In the lab, PbTiO3 (macedonite, P4mm) shows a formation enthalpy of -1198.7 kJ/mol (298.15 K). At the DFT-r2SCAN level, PbTiO3 (lead(II) titanate) (space group Amm2, orthorhombic) (remark: doubtful: it includes the strain energy of another functional's geometry) shows a formation energy of -2.59 eV atom⁻¹. At the DFT-PBEsol level, multilayer Ti3C2 MXene shows a formation energy of -0.76 eV atom⁻¹. At the DFT-PBE level, MnMoGe2 (space group P21, monoclinic) shows a formation energy of -0.10 eV atom⁻¹. At the LAK level, HfTaSi2 (space group Pmmm, orthorhombic) shows a formation energy of -0.23 eV atom⁻¹. According to PBE+U, K2CoSiO4 (space group Pc, monoclinic) has a formation energy of -2.35 eV atom⁻¹. At the DFT-PBEsol level, ZrSnGe2O8 (space group P2/m) shows a formation energy of -2.15 eV atom⁻¹. At the rev-vdW-DF2 level, Sr2ZrSnO6 (space group Amm2, orthorhombic) (remark: doubtful: it includes the strain energy of another functional's geometry) shows a formation energy of -2.96 eV atom⁻¹. At the DFT (LDA) level, Nb4FeSi (space group P4/mcc, tetragonal) shows a formation energy of -0.36 eV atom⁻¹. According to r2SCAN+rVV10, LiTi3Se6 (space group P-3m1, trigonal) (remark: doubtful: it includes the strain energy of another functional's geometry) has a formation energy of -1.34 eV atom⁻¹. According to PET-OMat-S (machine-learned potential), Hf5C2N3 (space group I4/mmm, tetragonal) has a formation energy of -1.53 eV atom⁻¹. According to PET-OMAD-S (machine-learned potential), ZnN2H4Se (space group P21, monoclinic) has a formation energy of -0.34 eV atom⁻¹. Measurements on HfO2 (phase not stated) find a formation enthalpy of -1113 kJ/mol, or -3.845 eV/atom (298 K). According to DFT (LDA), cubic HfO2 (space group Fm-3m) (remark: doubtful: it includes the strain energy of another functional's geometry) has a formation energy of -3.84 eV atom⁻¹. At the DFT-PBEsol level, Mg2CdZnS4 (space group I-42m, tetragonal) (remark: doubtful: it includes the strain energy of another functional's geometry) shows a formation energy of -1.07 eV atom⁻¹. According to WC, BaPbHf2O6 (space group P4/mmm, tetragonal) has a formation energy of -3.22 eV atom⁻¹. At the TPSS level, Al6N3P2As (space group P3m1, trigonal) (remark: doubtful: it includes the strain energy of another functional's geometry) shows a formation energy of -0.67 eV atom⁻¹. At the DFT-r2SCAN level, TiPtP2Cl2 (space group P2/m, monoclinic) shows a formation energy of -0.48 eV atom⁻¹. According to SevenNet-0 (machine-learned potential), Ag2PtNi (space group P3m1, trigonal) has a formation energy of 0.10 eV atom⁻¹. When ZnS (F-43m) is measured, the formation enthalpy is -203 kJ/mol (β). At the DFT (LDA) level, zincblende zinc monosulfide shows a formation energy of -0.82 eV atom⁻¹. According to SevenNet-l3i5 (machine-learned potential), SnSi3O8 (space group Imm2) has a formation energy of -2.25 eV atom⁻¹. At the DFT-PBEsol level, MoFeAl (space group I4mm) shows a formation energy of -0.23 eV atom⁻¹. At the DFT-PBE level, Cd3HgS2Se2 (space group Pm, monoclinic) shows a formation energy of -0.50 eV atom⁻¹. At the MACE-MPA-0 (machine-learned potential) level, Ga2AlNAs2 (space group P3m1, trigonal) shows a formation energy of -0.31 eV atom⁻¹. At the DFT-PBEsol level, Bi2ScAlO6 (space group P-6m2, hexagonal) shows a formation energy of -2.15 eV atom⁻¹. According to PBE+U, EuMn6Fe6B6 (space group R-3m, rhombohedral) has a formation energy of -0.19 eV atom⁻¹. At the DFT-PBEsol level, K4GaTaCl12 (space group R-3m, rhombohedral) shows a formation energy of -1.65 eV atom⁻¹. According to MACE-MPA-0 (machine-learned potential), MnW2Si (space group Fm-3m, cubic) (remark: not the ground state) has a formation energy of 0.09 eV atom⁻¹. According to TPSS, Cs2PdAgF6 (space group Fm-3m, cubic) (remark: doubtful: it includes the strain energy of another functional's geometry) has a formation energy of -1.87 eV atom⁻¹. According to DFT (LDA), Ac2ZnPb (space group Fm-3m, cubic) has a formation energy of -0.35 eV atom⁻¹. At the DFT-PBEsol level, Cd3SeTe2 (space group I-4m2, tetragonal) shows a formation energy of -0.43 eV atom⁻¹. At the DFT-PBE level, Ta2Al3C4 (space group P63/mmc) shows a formation energy of -0.31 eV atom⁻¹. At the DFT-r2SCAN level, CdZn4S5 (space group I-4m2, tetragonal) (remark: doubtful: it includes the strain energy of another functional's geometry) shows a formation energy of -0.93 eV atom⁻¹. At the PET-MAD-S 1.6 (machine-learned potential) level, InGaS2 (space group P4/mmm, tetragonal) shows a formation energy of -0.50 eV atom⁻¹.